Simulation summary

When Mn2O5Sc (No. 55) is calculated with r2SCAN+U shifted to the HSE06 gap, the direct absorption onset at α = 1 μm⁻¹ is 3.59 eV, the computed E_onset − Eg is 0.55 eV, the direct absorption onset at α = 10 μm⁻¹ is 4.30 eV, the direct contribution to the absorption coefficient at 589 nm is 0.00 per μm and the ideal solar cell efficiency for a 0.5 μm thick absorber with direct absorption only is 1.1 %.
We ran r2SCAN+U shifted to the HSE06 gap on AsCa2FeO6 (No. 99) and found that its direct absorption onset at α = 1 μm⁻¹ is 4.14 eV, its computed E_onset − Eg is 0.24 eV, its direct absorption onset at α = 10 μm⁻¹ is 4.49 eV, its direct contribution to the absorption coefficient at 589 nm is 0.00 per μm and its ideal solar cell efficiency for a 0.5 μm thick absorber with direct absorption only is 0.0 %.